Within rev-vdW-DF2, an ultrathin sheet of CoO2 (parallel-stacked bilayer with O directly above non-interfacial O) is found to have a WF of 7.9 eV.
An ultrathin sheet of Pt3Se4Te2 (bilayer, 180° twist, Se on top of Te) was studied in LDA (remark: doubtful), where its WF equals 5.5 eV.